Y2Ru3Ir (P63/mmc) by r2SCAN -> absorption of a small sphere in water (400 to 700 nm) 11 μm²/μm³, absorption of a small sphere in water (700 to 1350 nm) 3.1 μm²/μm³